Within PBE, a Ti2CN(11-20) slab (R-3m) (d_slab = 6.1 Å) is found to have an E_surf of 3.1 J/m^2.
Within LDA, a CdSb(010) slab (Pbca) (d_slab = 12.2 Å) is found to have an E_surf of 0.5 J/m^2.